DFT results

compound & system & theory & mean BEC of Gd [e] & mean BEC of Zr [e] & mean BEC of O [e] \\
\hline
gadolinium-doped ZrO$_{2}$ in the polar Pca2_1 phase, Gd on 6.25% of cation sites with compensating V_O on 1.56% of O sites & (001) film, ε$_{xx}$ = ε$_{yy}$ = -3%, single SQS cell (Zr$_{30}$Gd$_{2}$O$_{63}$) & r2SCAN+rVV10 & 4.09 & 5.37 & -2.68 \\